r2SCAN run on YGa2 (Cmcm), on the lattice of YSn2 finished: density of electronic states g(E) within roughly 0.2 eV on either side of the Fermi level = 0.758 states/eV per atom
HSE06 run on InSiGe2C3N (Pm), cell parameters taken from GaSiGe2C3N finished: calculated VBM–CBM gap = 3.08 eV
r2SCAN run on Bi3Se2S2 (C2/m) finished: calculated VBM–CBM gap = 0.00 eV
r2SCAN run on Y2Pt4ZnGa3 (P-4m2), -2.4% uniaxial deformation along [110] finished: cell length a = 4.028 Å, lattice parameter c = 11.13 Å, volumetric mass density = 11.34 g/cm^3, nearest-neighbor distance averaged over all atoms = 2.607 Å, shortest bond length from Y to its first coordination sphere = 3.025 Å, maximum first-shell bond length around yttrium = 3.470 Å
MACE-MPA-0 (machine-learned potential) run on In2B2PAsSb2 (Amm2) finished: min. optical phonon freq. at Γ (imag. as negative) = 14.37 cm^-1
HSE06 run on Ge2Bi2Te5 (Cm) finished: calculated VBM–CBM gap = 0.40 eV
HSE06 run on AgBC4N4 (P-43m), under 1.5 GPa finished: cell length a = 5.705 Å, volumetric mass density = 1.992 g/cm^3, nearest-neighbor distance averaged over all atoms = 1.298 Å, shortest bond length from B to its first coordination sphere = 1.573 Å, maximum first-shell bond length around boron = 1.573 Å, volume change = -3.990 %; vs observed: AgBC4N4 (cubic, P-43m) at ambient pressure: a = 5.732 Å, density 1.964 g/cm³ (X-ray density)
PBEsol run on Zr6C2N (P-31m) finished: cell volume per atom = 16.5 A^3/atom
HISS+SOC run on GaSiGe2C3N (Pm) finished: calculated VBM–CBM gap = 3.70 eV
PET-OMat-S (machine-learned potential) run on In5Ga2As2Sb5 (R3m) finished: cell volume per atom = 32.7 A^3/atom
HSE06 run on PbSeS (P2/m) finished: calculated VBM–CBM gap = 0.94 eV
MACE-MPA-0 (machine-learned potential) run on NpFe2Si2 (I4/mmm), +4.5% (001) biaxial strain, out-of-plane dimension fixed (remark: without LO-TO splitting) finished: ω_max(Γ) = 330 cm^-1